Simulation summary

Crystal  Case  Theory  Remark  Result
one In solute atom at a substitutional site 3.4 Å under the FM Ni(100) surface  -  rev-vdW-DF2  this method missed its lab check on pure metals  substitution energy (In taken from gaseous InH3 minus 3/2 H2, Ni returned to ferromagnetic solid Ni) -1.83 eV; segregation energy (from the like site 5.2 Å deep, negative if this site is favored) 0.01 eV
one Hf atom filling a single Si vacancy 1.6 Å beneath the Ni/Si-terminated (010) facet of NiSi  c > a > b cell setting  RPBE on rescaled rev-vdW-DF2 geometries  the same calculation in rev-vdW-DF2 missed its lab check on pure metals; metastable, as a structure with a displaced host atom lies lower  substitution energy (Hf taken from solid Hf, Si returned to solid Si) 0.33 eV; segregation energy (from the like site 5.0 Å deep, negative if this site is favored) -0.47 eV
Ru in place of one Al atom in the top plane of the Al-terminated NiAl(100) surface  -  rev-vdW-DF2  this method missed its lab check on pure metals; the clean slab may be magnetic  substitution energy (Ru taken from solid Ru, Al returned to solid Al) 0.89 eV
one Nb atom filling a single Ti vacancy 0.4 Å beneath the Si/Ti-terminated (210) facet of TiSi  unit-cell axes b < c < a  r2SCAN+rVV10 on rescaled rev-vdW-DF2 geometries  the same calculation in rev-vdW-DF2 missed its lab check on pure metals  substitution energy (Nb taken from solid Nb, Ti returned to solid Ti) 0.35 eV; segregation energy (from the like site 5.1 Å deep, negative if this site is favored) 0.14 eV
Ag in place of one Ti atom 0.2 Å below the TiN(100) surface  Ag relaxes off the site  rev-vdW-DF2  this method missed its lab check on pure metals  substitution energy (Ag taken from solid Ag, Ti returned to solid Ti) 4.77 eV; segregation energy (from the like site 4.2 Å deep, negative if this site is favored) -2.13 eV